Calculated properties

compound & space group & case & method & remark & result \\
\hline
short-circuited TiN(111)/Hf$_{0.5}$Zr$_{0.5}$O$_2$(001)/TiN(111) capacitor with a polar Pca2_1 film and Ti-terminated electrodes & - & 8 cation planes thick, ordered alloy, rock-salt TiN strained to fit the film, abrupt single-domain model, polarization counted from cubic fluorite, with Sc in place of all the outermost cations and 1/2 O removed for each outermost cation at its top interface, polarized toward the top interface, at the interface that the polarization points away from & r²SCAN+rVV10 & not checked against measurements; the film became distorted at an interface & distance between the film's outermost cation plane and the first electrode plane 2.77 angstrom; buckling of the interfacial electrode plane 0.16 angstrom; total Bader charge in the interface-side half of the electrode slab 6.09 e/nm²; mean O Bader charge (outermost O sites of the film) -1.40 e; maximum height of the film's O atoms above its outermost cation plane 1.66 angstrom \\
the reaction HfNCl* → HfCl* + N* on Hf/N-terminated HfN(100) & - & - & r²SCAN+rVV10//rev-vdW-DF2 & the same calculation in rev-vdW-DF2 missed its lab check & forward activation barrier from the adsorbed reactant 3.39 eV \\
single chromium adatom at an A-type step, with its square microfacet, on Ru(0001) & - & - & transition-state theory on r²SCAN+rVV10 with PBEsol's prefactor & this method missed its lab check on barriers; functionals disagree on its spin; the slab's magnetism may be an artefact; only a scale, as the barrier is under 3 kT & terrace hopping rate per path at 400 °C 5.4e+11 s⁻¹ \\
Er-doped polar orthorhombic ZrO$_2$ (Pca2₁) with Er on 6.25% of cation sites and charge-compensating vacancies on 1.56% of O sites & - & (001) film at -2% biaxial strain, one quasi-random Zr30Er2O63 cell, lowest unconstrained path found for polarization reversal in 32 formula units & r²SCAN+rVV10 & not checked against measurements & polarization switching barrier 25.0 meV per formula unit \\
OH⁻ attack on a Ti(OH)$_2$F-OTi(OH)$_3$ cluster representing TiO$_2$ with Ti–O bond rupture in aqueous medium & - & 3 further explicit waters, etchant at 1 mol/L, hydrolysis & PBE0-D3(BJ)/SMD//B3LYP-D4 & this method missed its lab check; the change with temperature is unreliable; the metal has fewer neighbors than in many solids, so may react far more easily than its film; the metal may hold too few waters; ωB97M-V's barriers on metals are below measured ones; forms with a further bridge, which can be much lower, were left out & log₁₀(k$_{TST}$/s⁻¹) per bond (80 °C, [etchant] = 1 M) 8.8 \\
CH$_3$OH* dissociation into CH$_3$O* + H* on the Ir(111) surface at an acac coverage of 1.9 nm⁻² & - & 1.61 nm² cell, acac: acetylacetonate & optB88-vdW//rev-vdW-DF2 & the same calculation in rev-vdW-DF2 missed its lab check on clean surfaces' barriers; the barrier may be too high, as the path starts above the reactants' lowest state & forward activation barrier from the adsorbed reactant 0.78 eV; reverse reaction barrier with respect to separately adsorbed products 0.67 eV \\
non-crystalline In–Ga–Zn oxide with [In]:[Ga]:[Zn] = 1:2:1 & - & O atom (bonded to 2 Ga and 1 Zn at 1.85 to 1.96 Å), defect-free, quenched sample 8 & LAK on r²SCAN geometries & such values missed their lab check; a learned potential made the glass & NQCC C_Q for ¹⁷O 5.20 MHz \\
Mo(CO)6 adsorbed on Si0.5Ge0.5(100), with OH on each dimer's Si and H on its Ge, on alternate sides of the row & - & coverage 0.82 per nm², intact & r²SCAN+rVV10 & one random arrangement of the alloy & length of the shortest O-H···O H-bond, measured from the surface H atom to the acceptor 2.24 angstrom \\
amorphous Si3N4 with 4.3 NH2 and 4.3 NH per nm² & - & etch step (*N)2Si(OH)2 + H2O(g) → (*N)Si(OH)3 + *NH (H2O breaking the Si-N back bond; once the site has reacted with 1 H2O), at the Si that starts bonded to O at 1.65, O at 1.66, N at 1.74 and N at 1.74 Å, whose 1.74 Å bond breaks, 1.16 nm² cell & HSE06-D3(BJ)//r²SCAN+rVV10 & not checked against measurements; its edge-sharing tetrahedra may be unusually reactive; one patch of a glass that a learned potential made; one site of one small amorphous model; the surface is metastable, as it has a lower form & energy of reaction (infinitely separated reactants to product) -0.48 eV \\
isolated slab with 6 metal-atom layers built from bulk P21/c ZrO$_2$ in the (001) orientation & - & 2×1 cell, bare, doped with 1 Si for Zr per 54 Å² cell, dopants in the second cation layer & r²SCAN on r²SCAN+rVV10 geometries & the same calculation in r2SCAN+rVV10 missed its lab check; the doped film is only metastable with the dopants in the middle & seg. energy vs. mid-slab position (negative = favourable) -0.473 eV per Si \\
TiSi & Pnma & (011) surface, FeB-type structure, axes b < c < a, 17.6 Å slab, relaxed in the 1×1 cell, cut between atomic planes 0.62 Å apart, with Si outermost on both sides, for the outermost Si atom & r²SCAN & r2SCAN probably overstates the clean faces' magnetism & vertical shift from the bulk lattice site (positive towards the vacuum) -0.04 angstrom; in-plane displacement from the bulk position 0.15 angstrom; q$_{Bader}$ -0.94 e; d$_{min}$(Si-Si) 2.336 angstrom; local magnetic moment 0.03 μ_B \\
3C-SiC & F-43m & F on C's site, net spin 1 μB at charge +2 and 0 μB at charge +1 & HISS & other motions may carry the capture; one vibration describes it poorly; such barriers missed their lab check, and real ones can be far lower & Marcus barrier height for electron trapping at the defect with charge +2 0.03 eV \\
m-hafnium dioxide & - & magnesium-sulfur pair (Mg$_{Hf}$–S$_{O}$), charge +2, at a 3-fold site of O, C1 symmetry, local vibrational mode: the 2nd highest of 2, mainly a stretch of O-S & PBEsol at r²SCAN's lattice & its lab check passed, but had no case like this; may lie within the host's longitudinal optical band & ω$_{harm}$ 816 1/cm \\
the reaction SiH(CH3)3* → SiH(CH3)2* + CH3* on Mo(110) precovered with 2.9 (CH3)3CN per nm² & - & 1.75 nm² cell & RPBE//rev-vdW-DF2 & only an estimate, as no saddle converged & apparent activation energy relative to the gas-phase reactant 2.78 eV \\
Ir self-diffusion along the coincidence interface of Ir(111) with bcc Ta(110) & - & matched at 6:5 surface cells, rotated by 19.5°, Ta strained by 0.8% and -1.3% & PBEsol & the same calculation in r2SCAN missed its lab check; an idealized interface; metastable, as the host can rebuild around the defect & iridium vacancy formation energy 1.70 eV \\
[CH3][N]1[Si]2[N]([CH3])[C]12[CH3] adsorbed on Ni/Si-terminated NiSi(010) (axes b < a < c) & - & - & optB88-vdW//rev-vdW-DF2 & the same calculation in rev-vdW-DF2 missed its lab check & formation energy with CH$_4$(g), NH$_3$(g), SiH$_4$(g) and H$_2$(g) as reference species 2.54 eV \\